{"compound": "CoPd5", "space_group": "P-6m2", "method": "LDA", "magnetization M [Bohr magnetons per atom]": 0.55}
{"compound": "FeSnPb", "space_group": "Ima2, no. 46", "system": "spins alternating (001) planes", "method": "GGA-PBEsol", "magnetization M [Bohr magnetons per atom]": 0.00}
{"compound": "GdCuSi", "space_group": "P63/mmc", "system": "-4.5% biaxial strain in the (10-10) plane, other dimensions held", "observed": "unstrained GdCuSi (AlB2 type, P6/mmm): saturation moment per atom = 2.3 μB", "method": "GGA-PBEsol", "magnetization M [Bohr magnetons per atom]": 2.36}
{"compound": "MgMoF6", "space_group": "P-31c, no. 163", "system": "-0.8% biaxial strain in the (0001) plane", "method": "HSE12s", "magnetization M [Bohr magnetons per atom]": 0.25}
{"compound": "MnFeCo2Ge2", "space_group": "Pmc21", "method": "MGGAC", "magnetization M [Bohr magnetons per atom]": 1.23}
{"compound": "MnN2S2", "space_group": "P-3m1", "method": "r2SCAN+rVV10", "magnetization M [Bohr magnetons per atom]": 0.60}
{"compound": "Ir3Ga", "space_group": "Fm-3m", "method": "LDA (VWN)", "magnetization M [Bohr magnetons per atom]": 0.00}
{"compound": "HfFe2Al", "space_group": "Fm-3m", "system": "-1% uniaxial strain along [110]", "method": "r²SCAN", "magnetization M [Bohr magnetons per atom]": 0.89}
{"compound": "NbMoIr2Co4", "space_group": "Cmmm", "method": "GGA-PBEsol", "magnetization M [Bohr magnetons per atom]": 0.06}
{"compound": "Ce2S2Te", "space_group": "P-3m1, no. 164", "method": "WC", "magnetization M [Bohr magnetons per atom]": 0.40}
{"compound": "Mn2IrO4", "space_group": "Cmmm, no. 65", "method": "LDA", "magnetization M [Bohr magnetons per atom]": 1.25}
{"compound": "Ti2Hf2O7", "space_group": "C2/m, no. 12", "method": "LDA", "magnetization M [Bohr magnetons per atom]": 0.18}
{"compound": "TiReS4", "space_group": "P-3m1", "system": "at 2 GPa", "method": "rev-vdW-DF2", "magnetization M [Bohr magnetons per atom]": 0.07}
{"compound": "SrMnZnAs", "space_group": "P4/nmm, no. 129", "system": "on the lattice of SrMnZnP", "method": "HSE", "remark": "doubtful: a control may not isolate what it is meant to, or may not be quite as described", "magnetization M [Bohr magnetons per atom]": 1.05}
{"compound": "ordered Ba0.5Sr0.5Mn2O4", "space_group": "P-31m, no. 162", "method": "r²SCAN", "magnetization M [Bohr magnetons per atom]": 1.14}
{"compound": "Mn4NiC2As", "space_group": "P-6m2, no. 187", "system": "+0.8% biaxial strain in the (11-20) plane", "method": "mBEEF", "magnetization M [Bohr magnetons per atom]": 1.26}
{"compound": "MnPd", "space_group": "P4/mmm, no. 123", "system": "at 12 GPa", "method": "OFR2", "remark": "not the ground state", "magnetization M [Bohr magnetons per atom]": 2.17}
{"compound": "Ti2Co3Ni2Al3", "space_group": "P4mm", "system": "on the lattice of Ti2Ru3Ni2Al3", "method": "PBEsol+SOC", "magnetization M [Bohr magnetons per atom]": 0.24}
{"compound": "CrCu5", "space_group": "Cm, no. 8", "method": "BEEF-vdW", "magnetization M [Bohr magnetons per atom]": 0.00}
{"compound": "Co5Ru4", "space_group": "I4/mmm, no. 139", "method": "MS-B86bl", "magnetization M [Bohr magnetons per atom]": 1.17}
{"compound": "CsVCl3", "space_group": "P63/mmc, no. 194", "system": "+1% biaxial strain in the (0001) plane", "method": "GGA-PBEsol", "remark": "doubtful: the run may have ended in a false, metastable or unconverged electronic or spin state", "magnetization M [Bohr magnetons per atom]": 0.45}
{"compound": "BaMgMnO4", "space_group": "I4mm, no. 107", "method": "HLE16", "magnetization M [Bohr magnetons per atom]": 0.00}
{"compound": "Ba2FePbS6", "space_group": "P4/mmm", "method": "SCAN", "magnetization M [Bohr magnetons per atom]": 0.41}
{"compound": "Rh5Co", "space_group": "P2/m, no. 10", "system": "spins up-up-down", "method": "GGA-PBEsol", "magnetization M [Bohr magnetons per atom]": 0.13}